Simulation summary

Task: estimate the rev-vdW-DF2 result for ScCp2Cl adsorbed on Al/Sc-terminated Al3Sc(111) precovered with 15.3 Al per nm² (cell cross-section 2.03 nm^2) (remark: the surface itself rearranges; the layer rearranges into a higher form than its reference, and a lower one may exist).
Answer: shortest bond from adsorbate Sc to surface Al 2.97 Å, shortest bond from adsorbate Cl to surface Al 2.26 Å, longest Sc-C bond length within the adsorbate 2.51 Å, longest C-C bond length within the adsorbate 1.42 Å and Sc-Cl bond length within the adsorbate 2.65 Å